DFT results

Crystal; Space group; Case; Theory; Remark; d_min(La–La) [Å]; Minimum La–Si nearest-neighbor distance [Å]; d_min(Si–Si) [Å]
LaSi2; I41/amd, #141; randomly distributed La_Si substitutional defects, Si-site fraction 9%, overall site fraction 6.2/100; DFT (PBEsol); "from only two cells; the lattice partly rebuilt itself on relaxing; a cell changed shape, which a film might not allow"; 2.85; 2.75; 2.28